Computed values

| crystal | space group | case | functional | remark | result |
|---|---|---|---|---|---|
| amorphous InGaZnO4 of low density (5.24 g/cm³) | - | O atom (bonded to 2 In and 1 Ga; 2.70 Å from the defect) at an O vacancy holding two H (charge 0; as two H on metals; the missing O was bonded to 2 Ga and 1 Zn; nearest metals Ga at 1.9 Å, Zn at 2.1 Å, Ga at 2.2 Å, In at 3.4 Å and Ga at 3.7 Å) | HSE06 on r²SCAN geometries | such values missed their lab check; a learned potential made the glass | NQCC C_Q for ¹⁷O 5.90 MHz |
| free-standing 2H-MoSe2 monolayer containing Zr_Mo beside V_Se | - | - | rev-vdW-DF2 | a lower bound, as the guest's own compounds aren't counted; not checked against measurements | formation enthalpy of the neutral defect, ΔHf(q = 0), Mo-rich, Zr chemical potential set by hcp Zr 0.99 eV; formation enthalpy of the neutral defect, ΔHf(q = 0), Se-rich, Zr chemical potential set by hcp Zr 0.07 eV |
| ceria (CeO2) | Fm-3m | Nb on Ce's site, with the pure elements as reservoirs | rev-vdW-DF2 with HSE06 band edges | not checked against measurements | defect formation enthalpy with the Fermi energy at midgap 2.07 eV; preferred defect charge q with the electron chemical potential at mid-gap 1 e |
| α-cristobalite SiO2(101) with 4.9 single silanols per nm² | - | etch step (*O)SiF3 + HF(g) → *OH + SiF4(g) (HF breaking the last Si-O back bond), 1.63 nm² cell | r²SCAN+rVV10 | not checked against measurements | adsorption energy E_ads before reaction (negative = exothermic) -0.64 eV; ΔE_rxn with reactants and products at infinite separation -0.03 eV; energy of the adsorbed products relative to the separated reactants -0.38 eV; desorption energy E_des of the volatile product 0.35 eV |
| single-layer WSe2 with an amorphous HfO2 overlayer | - | O dangling bond (backed by one Hf) with F in place of the O (charge 0; 1.3 Å into the amorphous HfO2 from the interface; nearest its centre are F at 0.0 Å, Hf at 1.9 Å and O at 2.8 Å) in a stack | PBEsol on HSE06+D3(BJ) geometries | atoms' shifts narrowly missed their lab check; one small model of the interface | defect-induced initial-state O 1s core-level shift for one atom 3.9 Å from the defect center -0.04 eV; defect-induced initial-state Hf 4f core-level shift for one atom 4.0 Å from the defect center -0.04 eV; defect-induced O 1s BE shift without final-state effects (mean of 2 atoms 4.0 Å from the defect center) 0.01 eV |
| La5Pb3P | P63/mcm | r2SCAN structure | DFT (r2SCAN) | its Fermi surface is small, so slight doping could change this greatly | ρ₀λ product along a (constant mean free path approximation) 326 ×10⁻¹⁶ Ω m²; (ρ₀λ)_c, constant mean free path 251 ×10⁻¹⁶ Ω m²; constant-mean-free-path ρλ (harmonic mean over the three principal axes) 297 ×10⁻¹⁶ Ω m² |
| the gas-phase dissociative electron attachment e⁻ + SiF(NCO) → Si(NCO)⁻ + F | - | - | PBE0-D3(BJ)//ωB97X-D3(BJ) | not checked against measurements | 0 K thermochemical limit for the reaction 4.76 eV |
| PO adsorbed on Al-terminated θ-CuAl2(001) | - | - | optB88-vdW//rev-vdW-DF2 | the same calculation in rev-vdW-DF2 missed its lab check | formation energy relative to H2O(g), PH3(g) and H2(g) -2.02 eV |
| organosilicate glass (SiCOH) with one methyl group to three Si (modelled as Si30C10O55H30) | - | one H2 molecule, at one cell's bottleneck, in a ring of 11 Si and 11 O atoms, centred 1.76 Å from the nearest atom of the undisturbed glass, closest contact H to H 2.01 Å | PBE0-D3(BJ) on r²SCAN+rVV10 geometries | not checked against measurements; the glass is a bond-switching model | Ea for permeation (highest transition state on the easiest route through the glass vs. the free gas) 0.28 eV; diffusion energy barrier ΔE_diff (top of the easiest pathway through the glass, with the lowest-energy site as zero) 0.41 eV |
| Al3Sc | Pm-3m | P at a vacancy trap on the Sc sublattice, P next to 8 Al and 1 Sc | DFT (r2SCAN) | - | partial charge on phosphorus from Bader analysis -2.48 e; P Bader volume 26.8 Å^3 |
| bond-breaking step that turns adsorbed SiClF2 into adsorbed SiClF plus fluorine adatom on Ni/Si-terminated NiSi(111) | - | - | RPBE//rev-vdW-DF2 | not checked against measurements | ΔEr (each adsorbed species calculated separately) -0.32 eV |
| In-Ga-Zn oxide (amorphous, 2:1:1 metal atomic ratio) | - | O atom (bonded to 2 In and 1 Ga; 3.96 Å from the defect) at an O vacancy holding one H (charge +1; as H on metal; the missing O was bonded to 2 In and 1 Ga; nearest metals In at 2.1 Å, In at 2.4 Å, Zn at 2.6 Å, Ga at 2.7 Å and Zn at 3.1 Å) | LAK on r²SCAN geometries | such values missed their lab check; a learned potential made the glass | NQCC C_Q for ¹⁷O 4.68 MHz |
| the reaction BHCl2* → BCl2* + H* on Mo(321) | - | - | harmonic transition-state theory on optB88-vdW//rev-vdW-DF2 | the same calculation in rev-vdW-DF2 missed its lab check on barriers; a reactant or product has no intact minimum | base-10 logarithm of the forward reaction rate constant in s⁻¹ at 200 °C 8.1; base-10 logarithm of the forward reaction rate constant in s⁻¹ at 300 °C 9.1; base-10 logarithm of the forward reaction rate constant in s⁻¹ at 400 °C 9.8; log10 γ at 300 °C, γ = reaction probability per gas-surface collision 0.0 |
| [Ta(C4H5NO4)(OH)3] species in an aqueous medium | - | distorted octahedral, singlet, ligand bound by 1 amine N and 2 carboxyl O; ligand, in any protonation state: L-aspartate | ωB97M-V/SMD//B3LYP-D4 with no outer waters | - | Ta charge in Knizia's intrinsic atomic orbital scheme 1.98 e; intrinsic atomic orbital charge on the L-aspartate ligand -0.97 e; mean IAO charge of the hydroxo ligands -0.34 e; IAO charge on the most positive H 0.428 e |
| a free-standing (100) film of 5 cation layers cut from polar orthorhombic (Pmn21) HfO2 | - | indexed on a 3.4 × 5.1 × 3.8 Å cell, bare | r²SCAN+rVV10 | not checked against measurements | mean d(M–O_2c) at the surface 2.01 Å; avg. Bader charge of surface O (CN = 2) -1.28 e; mean d(M–O_3c) at the surface 2.15 Å; avg. Bader charge of surface O (CN = 3) -1.33 e |
| CoSi2 | Fm-3m | point defect Vac(Co) | LAK + defect scattering theory | not checked against measurements | dilute-limit defect resistivity per at.% 13.0 μΩ cm per at.% |